DFT results

| Formula | Symmetry | System | Theory | Remark | Substitution energy [eV] |
|---|---|---|---|---|---|
| InGa3PSb3 | R3m | Sn substituting for Ga, 1 in 12 | r²SCAN | - | 1.06 |
| orthorhombic C1 N1 | Pnnm | substitutional Al on the N site, 1 of 16 replaced | HSE06 | - | 4.35 |
| GeSiCSn | Pmc21 | Ga substituting for Si, 1 in 8 | r²SCAN | - | 0.39 |
| tetragonal Co1 Hf1 In5 | P4/mmm | substitutional Cd on the In site (12-fold site), 1 of 20 replaced | r2SCAN+rVV10+SOC | - | -0.23 |
| MgGeP2 | I-42d | Y substituting for Mg, 1 in 8 | LDA | doubtful: it includes the strain energy of another functional's geometry | 0.24 |
| ZnO | F-43m | Cd substituting for Zn, 1 in 16 | WC | doubtful: it includes the strain energy of another functional's geometry | 1.17 |
| orthorhombic Mo1 Nb1 S8 Sn2 | Pmm2 | substitutional Sb on the Sn site (site 2 of 2), 1 of 4 replaced | SevenNet-0 (machine-learned potential) | doubtful: it includes the strain energy of another functional's geometry | 0.34 |
| orthorhombic Co1 In1 Pt6 | Pmmm | substitutional Pd on the Co site, 1 of 4 replaced | BEEF-vdW | doubtful: it includes the strain energy of another functional's geometry | 0.25 |
| triclinic C6 Nb2 Ta1 V3 | P-1 | substitutional Zr on the Nb site, 1 of 4 replaced | GGA-PBEsol | - | -0.39 |
| β-Si$_3$N$_4$ | - | substitutional Cd on the Si site, 1 of 18 replaced | HSE06 | doubtful: it includes the strain energy of another functional's geometry | 9.36 |
| cubic Ni7 Ti1 | Fm-3m | substitutional vanadium on the Ti site, 1 of 4 replaced | r²SCAN | - | 0.84 |
| D019 WCo3 | P63/mmc | Li substituting for Co, 1 in 18 | GGA-PBEsol | - | 1.31 |
| rhombohedral F3 Na1 | R-3m | substitutional Cl on the F site (4-fold site), 1 of 24 replaced | GGA-PBEsol | - | 0.66 |
| Pt3Al | I4/mcm | Sb substituting for Al, 1 in 8 | r²SCAN | doubtful | 2.14 |
| orthorhombic Ag1 Cs2 Nb1 Se4 | Fddd | substitutional Ti on the Nb site, 1 of 4 replaced | LDA | doubtful: it includes the strain energy of another functional's geometry | 0.03 |
| triclinic S8 Sn1 Ta2 W1 | P1 | substitutional N on the S site (site 4 of 8), 1 of 16 replaced | optB88-vdW | doubtful: it includes the strain energy of another functional's geometry | 0.80 |
| tetragonal S4 V5 | I4/m | substitutional Ni on the vanadium site (7-fold site), 1 of 15 replaced | PET-OMat-S (machine-learned potential) | - | 1.12 |
| rhombohedral Co1 Mo1 Ru1 Si3 | R3m | substitutional W on the Mo site (4-fold site), 1 of 6 replaced | GGA-PBEsol | - | 0.29 |
| hexagonal Al1 Co4 Y1 | P-6m2 | substitutional Pt on the Co site (6-fold site), 1 of 24 replaced | r2SCAN+rVV10 | - | -0.91 |
| ilmenite-type MgTiO$_3$ | - | substitutional Ta on the Mg site, 1 of 14 replaced | GGA-PBEsol | - | 2.75 |
| monoclinic Ba1 F5 Y1 | C2/c | substitutional La on the Y site, 1 of 4 replaced | LDA | doubtful: it includes the strain energy of another functional's geometry | 0.55 |
| tetragonal Cs1 Na1 Sb1 | I4/mmm | substitutional Bi on the Sb site, 1 of 10 replaced | LDA | doubtful: it includes the strain energy of another functional's geometry | 0.06 |
| tetragonal Bi1 Cu2 O2 Se2 Y1 | P4mm | substitutional Ti on the Y site, 1 of 4 replaced | MS0 | doubtful: it includes the strain energy of another functional's geometry | 2.53 |
| L12 AuCu$_3$ | Pm-3m | substitutional Ca on the Au site, 1 of 8 replaced | PET-OMAD-S (machine-learned potential) | - | 0.88 |